Calculated properties

According to r2SCAN, a neutral Nb-on-Al antisite in Nb2AlC MAX phase (P63/mmc) (32-atom cell, from the pure elements) (remark: doubtful) has a formation energy E_f of 1.24 eV. At the LDA level, an isolated sheet of Al₂GaSe₂S shows a mixing energy relative to isostructural Ga₃Se₂S and Al₃Se₂S sheets of -11.96 meV/atom. At the r2SCAN level, a neutral Ag vacancy in cubic Li₂AgIn intermetallic (F4̄3m, No. 216) (32-atom supercell, referenced to the pure elements) shows a formation energy E_f of 1.19 eV. Experimentally, SiO2 (amorphous) has an ionisation energy of 9.4 eV. At the r2SCAN level, the (0001) surface of alpha-quartz silica (P3₁21, No. 152) (thickness t = 12.7 Å) shows an IP of 8.74 eV. At the revPBE level, the (0001) surface of hexagonal tantalum disilicide (thickness t = 4.4 Å) shows a D(E) averaged from about 0.2 eV below to about 0.2 eV above EF of 0.598 states/eV per atom. According to LDA, the (112̄0) surface of rhombohedral Ca₂NI (R3̄m, No. 166) (thickness t = 5.6 Å) has an electron affinity χ of 2.81 eV. According to optB86b-vdW, the (100) surface of Co2ZrSi2 (I4/mmm) (3.7 Å film) (remark: doubtful: it includes the strain energy of another functional's geometry) has a surface energy per unit area of 2.68 J/m2. According to PET-OMat-S (machine-learned potential), As substituting for S (site 1 of 5) in Hf2Sn2Se3S5 (P1) (1 in 10) (remark: doubtful: it includes the strain energy of another functional's geometry) has a substitutional energy of 2.73 eV.